First-principles data

Fe₃O₅ in P1̄ by r²SCAN+U → volume 10.1 Å³ per atom
NO3Br in P21/m by r²SCAN+D4 → volume 17.0 Å³ per atom